Within HSE12s, fcc iridium is found to have a density of states within about 0.2 eV of the Fermi level of 0.650 states/eV per atom and a mean Fermi velocity of 10.43 10⁵ m/s.

tetragonal intermetallic Zr2AgNi3In2 (space group P-4m2, #115) was studied in r²SCAN, where its density of states within about 0.2 eV of the Fermi level equals 0.632 states/eV per atom, its shear modulus (Hill average) equals 47.86 GPa, its Young's modulus (Hill average) equals 129.0 GPa, its elastic constant C11 equals 219.9 GPa, its elastic constant C12 equals 84.05 GPa and its elastic constant C13 equals 121.8 GPa.

orthorhombic intermetallic Nb6Mg3Ag (space group Amm2, #38) (cell parameters taken from Nb6AgHg3) was studied in GGA-PBEsol, where its density of states within about 0.2 eV of the Fermi level equals 0.718 states/eV per atom, its shear modulus (Hill average) equals 46.15 GPa, its Young's modulus (Hill average) equals 120.6 GPa, its Poisson's ratio (Hill average) equals 0.306, its longitudinal speed of sound in a polycrystal equals 4.961 km/s and its transverse speed of sound in a polycrystal equals 2.621 km/s.

tetragonal intermetallic PdZn8 (space group I4/mmm, #139) was studied in LDA, where its density of states within about 0.2 eV of the Fermi level equals 0.271 states/eV per atom.

Within mBEEF, orthorhombic intermetallic TiTaRe3 (space group Fmm2, #42) (-3.6% (001) biaxial strain, out-of-plane dimension fixed) is found to have a density of states within about 0.2 eV of the Fermi level of 0.570 states/eV per atom.

Within r2SCAN+D4, cubic dimercury diiodide (HgI) (space group Pm-3m, #221) (pressurized to 0.5 GPa) is found to have a density of states within about 0.2 eV of the Fermi level of 0.327 states/eV per atom, a mean Fermi velocity of 8.657 10⁵ m/s and an enthalpy relative to the I4/mmm structure of 278.2 meV/atom.

Within HSE06+D3(BJ), monoclinic tantalum hafnium selenide TaHf2Se6 (space group C2/m, #12) is found to have a density of states within about 0.2 eV of the Fermi level of 0.251 states/eV per atom.

Within r2SCAN+D3(BJ), hexagonal zirconium(IV) telluride (ZrTe2) (space group P63mc, #186) is found to have a density of states within about 0.2 eV of the Fermi level of 0.255 states/eV per atom, a shear modulus (Hill average) of 15.76 GPa, a Young's modulus (Hill average) of 39.14 GPa, an elastic constant C11 of 71.16 GPa, an elastic constant C12 of 14.90 GPa and an elastic constant C13 of 9.34 GPa.